DFT results

hybrid DFT (HSE06) predicts that interstitial H next to interstitial H in monoclinic ZrO2 in P21/c (charge +1, spin 1/2, about C1 symmetry, nucleus: Zr with 7 O at 2.07 to 2.27 Å, 3.25 Å from the atom with the most spin) (remark: hardly checked against measurements for such a metal; this charge is never the stable one; much of the isotropic part may be the PAW potential's error; the isotropic part is numerically unsure by about 3 MHz; the orbital term is left out, and may be large; the isotropic part lacks core polarization) has a ⁹¹Zr isotropic hyperfine coupling constant of 26.7 MHz.